Computed values

pristine (110) facet of Ta, ordered monolayer of the phosphonic acid C6H6F9O3P (R-PO(OH)2 → RPO3H* + ½ H2, R = 1H,1H,2H,2H-perfluorohexyl), 3.26 molecules/nm², 1 per cell
functional: optB88-vdW on rev-vdW-DF2 geometries
remark: not checked against measurements
energy of reaction per attached molecule starting from the unfunctionalised substrate and the gas (negative if downhill): -3.80 eV

bare SnO₂(110) in the rutile structure, ordered monolayer of the carboxylic acid C7H6O2 (R-COOH → RCOO* + H*, R = phenyl, H* on a surface anion), 2.33 molecules/nm², 1 per cell
functional: r²SCAN+rVV10 on rev-vdW-DF2 geometries
remark: not checked against measurements; sensitive to the slab's thickness
energy of reaction per attached molecule starting from the unfunctionalised substrate and the gas (negative if downhill): -3.11 eV